Computed values

At the transition-state theory on ωB97M-V//r2SCAN+rVV10 level, bis(ethylcyclopentadienyl)ruthenium adsorbed on a full inhibitor layer of (3-aminopropyl)triethoxysilane (bound by APTES + H* → SiC7H18NO2* + C2H6O; 1.4 per nm²), less one molecule per cell, on amorphous SiO2 with 4.1 OH per nm² (1.45 nm² cell) (remark: not checked against measurements; one patch of a glass that a learned potential made; the slab has a lower form; with estimated vibrations) shows a Arrhenius activation energy of molecular desorption (250 °C) of 1.19 eV, a log10 of the rate constant of molecular desorption in s⁻¹ (150 °C) of 4.1, a log10 of the rate constant of molecular desorption in s⁻¹ (250 °C) of 6.8 and a log10 of the rate constant of molecular desorption in s⁻¹ (350 °C) of 8.6.

At the transition-state theory on optB88-vdW//r2SCAN+rVV10 level, SiH2I2 adsorbed on amorphous Si3N4 with 4.3 NH2 and 4.3 NH per nm² (1.16 nm² cell) (remark: not checked against measurements; one patch of a glass that a learned potential made; the adsorbed molecule has a nearly broken bond; the slab has a lower form) shows a Arrhenius activation energy of molecular desorption (250 °C) of 0.91 eV, a log10 of the rate constant of molecular desorption in s⁻¹ (150 °C) of 6.8, a log10 of the rate constant of molecular desorption in s⁻¹ (250 °C) of 8.9, a log10 of the rate constant of molecular desorption in s⁻¹ (350 °C) of 10.3 and a log10 of the rate constant of molecular desorption in s⁻¹ (450 °C) of 11.3.

According to transition-state theory on r2SCAN+rVV10, bis(ethylcyclopentadienyl)ruthenium adsorbed on a full inhibitor layer of benzaldehyde (bound by benzaldehyde → C7H5O* + ½ H2; 2.5 per nm²), less one molecule per cell, on pristine Ru(0001) (cell footprint 1.57 nm²) (remark: not checked against measurements; with estimated vibrations) has a Arrhenius activation energy of molecular desorption (250 °C) of 1.12 eV, a log10 of the prefactor of molecular desorption in s⁻¹ (250 °C) of 18.2, a log10 of the rate constant of molecular desorption in s⁻¹ (150 °C) of 4.9, a log10 of the rate constant of molecular desorption in s⁻¹ (250 °C) of 7.5 and a log10 of the rate constant of molecular desorption in s⁻¹ (350 °C) of 9.2.

At the transition-state theory on rev-vdW-DF2//r2SCAN+rVV10 level, MoCl5 adsorbed on a full inhibitor layer of tris(dimethylamino)(methyl)silane (bound by SiMe(NMe2)3 → SiC5H15N2* + C2H6N*; 1.3 per nm²) on pristine W(110) (cell footprint 1.48 nm²) (remark: not checked against measurements; the inhibitors move aside, over an unknown barrier; with estimated vibrations) shows a Arrhenius activation energy of molecular desorption (400 °C) of 2.80 eV, a log10 of the rate constant of molecular desorption in s⁻¹ (250 °C) of -8.3, a log10 of the rate constant of molecular desorption in s⁻¹ (400 °C) of -2.3 and a log10 of the rate constant of molecular desorption in s⁻¹ (550 °C) of 1.5.